Task: estimate the r2SCAN+SOC result for the (101) surface of calcium tungsten nitride Ca₃W₂N₆ (No. 139) (7.6 Å film).
Answer: electron affinity χ 3.20 eV

Task: estimate the r2SCAN result for the (010) surface of ordered Mg₀.₇₅Zn₀.₂₅O (No. 8) (4.9 Å film).
Answer: electron affinity χ 2.64 eV

Task: estimate the TASK result for the (100) surface of francium tin iodide Fr₂SnI₄ (No. 139) (9.2 Å film).
Answer: electron affinity χ 2.84 eV

Task: estimate the HSE06 result for the (101̄0) surface of calcium lead bromide Ca₂PbBr₆ (No. 162) (12.6 Å film).
Answer: electron affinity χ 2.48 eV